- one Sn atom on a substrate-free 1T-HfS2 single layer with an isolated S vacancy in the upper atomic plane of S, adatom arriving from the upper side, at its relaxed position: r²SCAN+rVV10 (remark: the spin state depends on the k-mesh) μ_Sn (Hirshfeld) 0.01 Bohr magnetons, net magnetic moment (spin) 2 Bohr magnetons
- one Sn atom on free-standing monolayer 1T-HfSe2 with one Se vacancy in the upper face, where it lands from below: r²SCAN+rVV10 (remark: the spin state depends on the k-mesh) μ_Sn (Hirshfeld) 0.00 Bohr magnetons, net magnetic moment (spin) 2 Bohr magnetons